formula & symmetry & functional & remark & highest zone-center phonon frequency [cm-1] \\
\hline
LiZr3C2 & P63/mmc & PET-OMat-S (machine-learned potential) & without LO-TO splitting & 543 \\
Cu$_{4}$Al$_{4}$Se$_{7}$S & Imm2, #44 & PET-MAD-S 1.6 (machine-learned potential) & without LO-TO splitting & 401 \\
CrRh2Ni9 & P4/mmm & LDA & doubtful; without LO-TO splitting & 296 \\
Mg3LaHf2 & P4/mmm & SevenNet-l3i5 (machine-learned potential) & without LO-TO splitting & 268 \\
intermetallic Au$_{3}$CoSn$_{3}$ & R$\bar{3}$, #148 & PET-OMat-S (machine-learned potential) & without LO-TO splitting & 183 \\
intermetallic Ta$_{7}$Mo & I4/mmm, #139 & EAM (force field) & without LO-TO splitting & 187 \\
SrCaPd2Al6 & Amm2 & PET-OMat-S (machine-learned potential) & without LO-TO splitting & 314 \\
LiHg$_{2}$TlS$_{4}$ (lithium mercury thallium sulfide) & I$\bar{4}$2m, #121 & PBEsol+D3(BJ) & without LO-TO splitting & 429 \\
Zn9Ni2Au & P4/mmm & MACE-MPA-0 (machine-learned potential) & without LO-TO splitting & 191 \\
La$_{6}$MoO$_{12}$ (lanthanum molybdenum oxide) & R$\bar{3}$, #148 & r2SCAN+D3(BJ) & without LO-TO splitting & 727 \\
C$_{3}$H$_{6}$N$_{6}$O$_{5}$ & P2$_{1}$/c, #14 & MACE-MPA-0+D3(BJ) (machine-learned potential) & without LO-TO splitting & 3493 \\
intermetallic Zr$_{4}$Ni$_{5}$Pt$_{3}$Sn$_{4}$ & P$\bar{4}$3m, #215 & PBEsol & without LO-TO splitting & 208 \\